Simulation summary

ScIr6Al5 in Immm, #71; DFT-r2SCAN; Im ε_inter at ħω = 3 eV: 13; Im ε_inter at ħω = 5 eV: 10
YTi2Ga4 in I4/mmm, #139; DFT-r2SCAN; Im ε_inter at ħω = 0.5 eV: 56; Im ε_inter at ħω = 0.75 eV: 42; Im ε_inter at ħω = 1 eV: 29; Im ε_inter at ħω = 1.25 eV: 21; Im ε_inter at ħω = 1.5 eV: 18; Im ε_inter at ħω = 2 eV: 21
SrPt4Si12 in Im-3, #204; DFT-r2SCAN; Im ε_inter at ħω = 3 eV: 13; Im ε_inter at ħω = 5 eV: 8.8
YbHg in Pm-3m; DFT-r2SCAN; Im ε_inter at ħω = 0.5 eV: 87; Im ε_inter at ħω = 0.75 eV: 71; Im ε_inter at ħω = 1 eV: 34; Im ε_inter at ħω = 1.25 eV: 27; Im ε_inter at ħω = 1.5 eV: 14; Im ε_inter at ħω = 2 eV: 12